Computed values

Crystal, Symmetry, Theory, Density of states N(E) averaged over approximately E_F ± 0.4 eV [states/eV per atom]
orthorhombic Sb3O7F, Cmmm, PBE, 0.073
Hf4S2Se3Te3, P3m1, vdW-DF-cx, 0.194